Simulation summary

PBE+D3(BJ) gives ordered InTe0.25Se0.25S0.5 (No. 8) a CBM effective mass of 0.11 m_e.
DFT (PBEsol) predicts that a (100) film of NiFe4 (parent-cubic {211} orientation, thickness of about 12 Å, with replacement of the outermost iron by manganese) has a calculated band gap Eg of 0.00 eV.
DFT-LDA predicts that GeCrTe3 (No. 148) (remark: doubtful: it includes the strain energy of another functional's geometry) has a formation energy from the elements of -0.08 eV/atom.
DFT-LDA gives a neutral B-on-Al antisite in AlBN2 (P3m1) (36-atom cell, from the pure elements) (remark: doubtful: it includes the strain energy of another functional's geometry) a ΔEf of 0.26 eV.